Simulation summary

We ran HSE06+SOC on tetragonal BaZnBi₂ (space group I4/mmm, No. 139) and found that its intrinsic conductivity per unit relaxation time (σ/τ) at T = 300 K is 77 ×10¹⁸ per Ω m s, its intrinsic conductivity per unit relaxation time (σ/τ) at T = 600 K is 94 ×10¹⁸ per Ω m s and its intrinsic conductivity per unit relaxation time (σ/τ) at T = 900 K is 120 ×10¹⁸ per Ω m s.
We ran r2SCAN+SOC on Ag2HgSnTe2S2 (space group C2) (remark: The undoped crystal's own electrons and holes change the coefficient by 10 μV/K or more up to 10¹⁸ per cm³ at 300 K, up to 10¹⁹ at 600 K and up to 10²⁰ at 900 K, and the second set's often at heavier doping and lower temperature too. Those values, of which some even have their sign reversed, hang on the gap, and on giving electrons and holes the same relaxation time. r2SCAN usually makes a gap too narrow. HSE06 gives these bands a gap of 0.58 eV) and found that its relaxation-time-normalized conductivity at 300 K (undoped, third-highest principal value) is 0.026 ×10¹⁸ per Ω m s, its relaxation-time-normalized conductivity at 600 K (undoped, third-highest principal value) is 0.41 ×10¹⁸ per Ω m s and its relaxation-time-normalized conductivity at 900 K (undoped, third-highest principal value) is 1.4 ×10¹⁸ per Ω m s.
We ran r2SCAN+SOC on orthorhombic PtSnSe (space group Pca2₁, No. 29) (remark: The undoped crystal's own electrons and holes change the coefficient by 10 μV/K or more up to 10¹⁹ per cm³ at 600 K and up to 10²⁰ at 900 K, and the second set's often at heavier doping and lower temperature too. Those values, of which some even have their sign reversed, hang on the gap, and on giving electrons and holes the same relaxation time. r2SCAN usually makes a gap too narrow. HSE06 gives these bands a gap of 0.67 eV) and found that its σaa/τ at zero doping and T = 300 K is 0.00041 ×10¹⁸ per Ω m s, its σaa/τ at zero doping and T = 600 K is 0.11 ×10¹⁸ per Ω m s, its σaa/τ at zero doping and T = 900 K is 0.89 ×10¹⁸ per Ω m s, its undoped conductivity σ along lattice vector b divided by scattering time τ at 300 K is 0.00044 ×10¹⁸ per Ω m s, its undoped conductivity σ along lattice vector b divided by scattering time τ at 600 K is 0.12 ×10¹⁸ per Ω m s and its undoped conductivity σ along lattice vector b divided by scattering time τ at 900 K is 1.1 ×10¹⁸ per Ω m s.
We ran HSE06+SOC on monoclinic Cu₂ZrTeSe₂ (space group C2/m, No. 12) and found that its intrinsic conductivity per unit relaxation time (σ/τ) at T = 300 K is 3.5e-05 ×10¹⁸ per Ω m s, its intrinsic conductivity per unit relaxation time (σ/τ) at T = 600 K is 0.023 ×10¹⁸ per Ω m s and its intrinsic conductivity per unit relaxation time (σ/τ) at T = 900 K is 0.24 ×10¹⁸ per Ω m s.